First-principles data

compound; symmetry; system; functional; result
In₃Ga₂As₂Sb₃; Cm; +1.5% uniaxial strain along [100]; PBEsol; "E(ε) − E(0) 1.612 meV per atom; uniaxial stress (+ tensile, − compressive) 1.204 GPa"
HgSiSe₃; Cm; at 1.5 GPa; LDA; calculated E_gap 0.00 eV